First-principles data

tetragonal YTe3 [#141]
functional: r2SCAN+rVV10
G: 25 GPa
Young modulus: 63 GPa

rhombohedral Sn4As3 [#166]
functional: r²SCAN
median-to-maximum ratio of the plasma frequencies along the three principal axes: 1
solar-weighted absorptance of a planar surface: 28 %
visible light transmission (VLT) at 10 nm film thickness: 8 %
−ε′/ε″ (800 nm): 0.00
R(800 nm): 73 %
polarization-dependent reflectance difference (800 nm): 2 points

triclinic LiNa2P7 [#2]
functional: r²SCAN
average volume per atom: 23.4 Å³/atom

Co4Cr2O9 [P-3c1], (0001) surface
functional: r²SCAN
surface energy per unit area: 1.87 J/m²